First-principles data

Formula; Space group; System; Functional; WF [eV]
tetragonal Sc4Bi2O(100); #139; 6.4 Å thick film; DFT (PBEsol); 3.37
hexagonal Ta2MoN3(11-20); #187; 4.4 Å thick film; HSE06 hybrid DFT; 4.03